Calculated properties

| formula | symmetry | theory | calculated energy gap [eV] |
|---|---|---|---|
| MgZrN2 | No. 166 | MGGAC | 1.7 |